Simulation summary

We ran r2SCAN meta-GGA on the (11-1) surface of LiCa7V8O16 [C2/m] and found that its E_surf is 1.39 J/m2. When Ag7CuNb4O24Ta4 [I4mm] is calculated with HSE06 hybrid DFT, the magnetic moment per atom is 0.00 μB per atom. When RuTi3(112) [Immm] is calculated with DFT-LDA, the E_vac − E_F is 4.60 eV. When Ca3Al8ZrO16 [Cm] is calculated with r2SCAN meta-GGA, the formation energy per atom is -3.22 eV/atom.